Relaxed structures from a DFT study of a free-standing 1.83 nm thick (112) film of Pt2Si (I4/mmm); 9 atomic layers

They can include metastable forms, forms that only their symmetry keeps from distorting, and reference structures, such as a clean host or a free molecule. Many lattices were held, and may come from another functional.

A film (18 Pt and 9 Si atoms), relaxed in PBEsol:
27
Lattice="4.0832 0 0 0 5.5815 0 0 0 31.3" pbc="T T F"
Si 0.839 0 7.567
Pt 2.88 1.345 7.694
Pt 2.88 4.236 7.694
Pt 0.817 1.406 9.629
Si 2.857 2.791 9.59
Pt 0.817 4.176 9.629
Si 0.761 0 11.605
Pt 2.801 1.395 11.622
Pt 2.801 4.186 11.622
Pt 0.669 1.397 13.629
Si 2.712 2.791 13.64
Pt 0.669 4.184 13.629
Si 0.537 0 15.65
Pt 2.578 1.391 15.65
Pt 2.578 4.19 15.65
Pt 0.405 1.397 17.671
Si 2.445 2.791 17.66
Pt 0.405 4.184 17.671
Si 0.313 0 19.695
Pt 2.356 1.395 19.678
Pt 2.356 4.186 19.678
Pt 0.257 1.406 21.671
Si 2.3 2.791 21.71
Pt 0.257 4.176 21.671
Pt 2.277 1.345 23.606
Pt 2.277 4.236 23.606
Si 0.234 0 23.733

A film (18 Pt and 9 Si atoms), relaxed in r2SCAN:
27
Lattice="4.0832 0 0 0 5.5815 0 0 0 31.3" pbc="T T F"
Si 0.825 0 7.511
Pt 2.866 1.348 7.622
Pt 2.866 4.234 7.622
Si 2.84 2.791 9.529
Pt 0.801 1.403 9.582
Pt 0.801 4.178 9.582
Si 0.748 0 11.574
Pt 2.789 1.398 11.586
Pt 2.789 4.183 11.586
Pt 0.661 1.396 13.612
Si 2.703 2.791 13.62
Pt 0.661 4.186 13.612
Si 0.537 0 15.65
Pt 2.578 1.395 15.65
Pt 2.578 4.186 15.65
Pt 0.413 1.396 17.688
Si 2.454 2.791 17.68
Pt 0.413 4.186 17.688
Si 0.326 0 19.726
Pt 2.368 1.398 19.714
Pt 2.368 4.183 19.714
Pt 0.273 1.403 21.718
Pt 0.273 4.178 21.718
Si 2.317 2.791 21.771
Pt 2.291 1.348 23.678
Pt 2.291 4.234 23.678
Si 0.249 0 23.789
